Simulation summary

At the DFT-r2SCAN level, rhombohedral Sc4Ru2RhSn (space group No. 166) shows a Sc 3d orbital occupancy per atom of 1.8, a barycentre of the filled part of the Sc 3d band referenced to the Fermi energy of -2.21 eV, a Ru 4d orbital occupancy per atom of 7.5, a barycentre of the filled part of the Ru 4d band referenced to the Fermi energy of -2.08 eV, a Rh 4d orbital occupancy per atom of 8.4 and a barycentre of the filled part of the Rh 4d band referenced to the Fermi energy of -2.88 eV. At the DFT-r2SCAN level, hexagonal HoPdSn (space group No. 189) shows a D(E_F) of 0.32 per eV per atom. According to r2SCAN+rVV10, K2AuVS4 (space group Fddd) has an unsigned quadrupole coupling constant (QCC) of V of 0.246 MHz, a highest zero-field quadrupole resonance frequency of the V nuclei of 0.050 MHz, a principal component of the electric field gradient at the sulfur site of 7.64 ×10²¹ V/m², an electric field gradient asymmetry η at the sulfur nucleus of 0.63, an unsigned quadrupole coupling constant (QCC) of S of 12.8 MHz and a highest zero-field quadrupole resonance frequency of the S nuclei of 6.83 MHz. At the DFT-r2SCAN level, Sc3IrZn2 (space group Cmmm) shows a bulk modulus K of 105 GPa. According to r2SCAN+rVV10, Ba3P (space group Cmcm) has a density ρ of 4.33 g/cm³. According to DFT-HSE06, monoclinic Tl2PaTe3 (space group No. 12) has a theoretical lowest direct bandgap of 2.08 eV. According to r2SCAN+SOC, orthorhombic CaBi2O4 (space group No. 43) has a r2SCAN gap with SOC of 1.11 eV. At the r2SCAN+rVV10 level, RuCuSb6 (space group C2/m) shows a worst-axis ρ_0λ of 55.4 ×10⁻¹⁶ Ω m². According to DFT-r2SCAN, hexagonal Ce3CuSnS7 (space group No. 173) has a magnetic moment of 0.2 Bohr magnetons per atom. According to DFT-r2SCAN, monoclinic Co5Pt7 (space group No. 8) has a worst-axis ρ_0λ of 16.0 ×10⁻¹⁶ Ω m² and a charge-current spin polarization P_j of 53 %. According to r2SCAN shifted to the HSE06 gap, trigonal Cs2EuF6 (space group No. 164) has an ordinary index n_o at 589 nm (E ⊥ c) of 1.83 and a n (E ∥ c, λ = 589 nm) of 1.73. According to r2SCAN shifted to the HSE06 gap, orthorhombic FrAgF4 (space group No. 71) has a refractive index n (λ → ∞) of 1.71, a high-frequency dielectric constant of 2.93, an index of refraction n for 589 nm light of 1.75, a long-wavelength Δn of 0.305, a double refraction for 589 nm light of 0.350 and an Abbe value of 23. According to DFT-r2SCAN, monoclinic Ca2CuAuN (space group No. 11) has an average interband contribution to Im(ε) in the 800–2500 nm range of 7.0. At the r2SCAN+rVV10 level, C8H8CuN2O6 (space group P21/c) shows a principal component of the electric field gradient at the nitrogen site of -7.35 ×10²¹ V/m², an electric field gradient asymmetry η at the nitrogen nucleus of 0.05, an unsigned quadrupole coupling constant (QCC) of N of 3.63 MHz, a highest zero-field quadrupole resonance frequency of the N nuclei of 2.77 MHz, a principal component of the electric field gradient at the copper site of -15.7 ×10²¹ V/m² and an electric field gradient asymmetry η at the copper nucleus of 0.37. According to DFT-r2SCAN, tetragonal BaSn (space group No. 141) has a heat of formation of -0.8 eV atom⁻¹. At the DFT-r2SCAN level, triclinic EuMoON2 (space group No. 1) shows a Eu 5d orbital occupancy per atom of 1.0, a barycentre of the filled part of the Eu 5d band referenced to the Fermi energy of -4.46 eV, a Eu 4f orbital occupancy per atom of 6.6, a barycentre of the filled part of the Eu 4f band referenced to the Fermi energy of -0.42 eV, a Mo 4d orbital occupancy per atom of 3.8 and a barycentre of the filled part of the Mo 4d band referenced to the Fermi energy of -5.28 eV. At the r2SCAN+rVV10 level, trigonal CdInAlCl6 (space group No. 149) shows a cell volume per atom of 27 Å^3/atom. According to r2SCAN+rVV10, monoclinic Y4Sb2TeSe (space group No. 10) has a principal component of the electric field gradient at the tellurium site of -3.84 ×10²¹ V/m², an electric field gradient asymmetry η at the tellurium nucleus of 0.45, a principal component of the electric field gradient at the selenium site of -2.00 ×10²¹ V/m² and an electric field gradient asymmetry η at the selenium nucleus of 0.78. According to r2SCAN+U, monoclinic Cu2GaAlO2(AsO4)2 (space group No. 4) has an average Bader charge of Cu of 1.30 e, an average Bader charge of Ga of 2.00 e, an average Bader charge of Al of 2.58 e, an average Bader charge of As of 2.88 e and an average Bader charge of O of -1.29 e. According to DFT-r2SCAN, HfPt4Zn2Ga (space group P4/mmm) has a worst-axis ρ_0λ of 109 ×10⁻¹⁶ Ω m². At the DFT-r2SCAN level, Ag3Zn3Al2 (space group C2/m) shows a ratio of absorption cross-section to particle volume for a small sphere suspended in water at wavelengths of 400 to 700 nm of 9.0 μm²/μm³ and a ratio of absorption cross-section to particle volume for a small sphere suspended in water at wavelengths of 700 to 1350 nm of 3.0 μm²/μm³. According to DFT-r2SCAN, YNiRh2B (space group P4/mmm) has a real part ε_1 of the complex permittivity for 633 nm light of 4.7 and a dielectric loss factor ε″ at 633 nm wavelength of 37. At the r2SCAN+U shifted to the HSE06 gap level, monoclinic ZnCr2O6 (space group No. 12) shows a theoretical energy difference ΔE (absorption onset minus band gap) of 0.56 eV, a photon energy hν at the 10 per micron onset of direct absorption of 3.01 eV, a direct-transition absorption coefficient α(589 nm) of 0.00 per μm and a photovoltaic efficiency limit of a 0.5 μm film from direct optical transitions of 4.6 %. At the DFT-HSE06 level, monoclinic Rb2SnAsH (space group No. 11) shows a theoretical lowest direct bandgap of 1.09 eV, a bandgap calculated with spin–orbit coupling (SOC) of 1.08 eV and a theoretical SOC-corrected minimum direct gap of 1.08 eV.